Crystal & System & Theory & Remark & Gibbs energy of the second transition state relative to the separated reactants (Si-O forms, 25 °C) [kJ/mol] \\
\hline
Si–O bond cleavage in Si(OSiH$_{3}$)F$_{2}$-OSiH$_{3}$ (a cluster model of SiO$_{2}$) by F⁻ in aqueous solution & 1 additional explicit water molecule(s), etchant 1 mol/L, associative pathway & PBE0-D3(BJ)/SMD//B3LYP-D4 & this method missed its lab check; in ωB97M-V/SMD it lies below a neighboring minimum, so is no barrier from that side; with so few waters the separated reactants lie too high, so the etchant seems too reactive & -13.0 \\